First-principles data

| Crystal | Symmetry | Method | Result |
|---|---|---|---|
| Ca₄Au₂Ge | R3̄m | r²SCAN | unit cell dimension a 5.067 Å; unit-cell edge length c 25.14 Å; density ρ 5.585 g/cm3; average nearest-neighbor distance 3.082 Å; smallest interatomic separation 3.067 Å |
| SrPb₂O₂Cl₂ | C2/m | r2SCAN+rVV10 | unit cell dimension a 13.25 Å; b 3.880 Å; unit-cell edge length c 8.109 Å; density ρ 6.025 g/cm3; average nearest-neighbor distance 2.463 Å; β angle of the conventional unit cell 126.9 ° |